Simulation summary

When Li on Mg's site in Mg3CdTe4 in P-43m (an ordered alloy) is calculated with DD-RSH-CAM, the closest lithium–tellurium distance, charge state +1 is 2.60 angstrom and the off-centre displacement of the Li atom at charge +1 is 0.55 angstrom.